Compound, Case, Theory, Remark, Result
amorphous HfO₂ with 6.7 OH per nm² after the reaction O-H* + Ru(C₆H₆)(chd) → O-Ru(C₆H₆)(chd·H)*, "reaction Ru(C6H6)(chd·H)* + H2 → RuH(C6H6)* + chd·H2, 1.19 nm² cell", HSE06-D3(BJ)//r²SCAN+rVV10, not checked against measurements; one patch of a glass that a learned potential made, "reaction energy between isolated reactants and isolated products, surface annealed -0.34 eV"
bare TiN(100), "reaction [C4H9S]* + GaCl3 → Cl* + [C4H9S]GaCl2 at a full inhibitor layer of butanethiol (bound by BuSH → C4H9S* + ½ H2; 5.6 per nm²), 1.78 nm² cell", optB88-vdW//r²SCAN+rVV10, not checked against measurements; in the adsorbed product the ligand only bridges to the surface; other bonds change too; the reference layer relaxed to a lower form, reaction energy from the separated reactants to the adsorbed products -0.32 eV